Simulation summary

WMo2B6 (No. 166) by r²SCAN+D3(BJ)-ATM+SOC (remark: doubtful: the cell and its end members may not have kept one structure) => formation energy referenced to the P6/mmm phases of MoB2 and WB2 -17.17 meV/atom
Ga4NAs2P (No. 160) by MS-B86bl => density of states within about 0.2 eV of the Fermi energy 0.070 states/eV per atom
Nb3N (No. 167) by DFT-HSE06 => density of states within about 0.2 eV of the Fermi energy 0.545 states/eV per atom
La3As2P (P-3m1) by DFT-r2SCAN (remark: without LO-TO splitting) => highest optical phonon frequency at Γ 252 cm^-1